{"compound": "boundary diffusion of Cr in hcp Ru along the (10-12)[1-210] symmetric tilt boundary", "method": "r²SCAN", "remark": "this method missed its lab check", "ΔE_sub of Cr relative to the most stable Cr state there [eV]": 0.00, "energy of the Cr–vacancy complex on Ru sites above the most stable Cr configuration there [eV]": 1.57, "E(Cr interstitial or interstitialcy) − E(most stable Cr state there) [eV]": 3.05}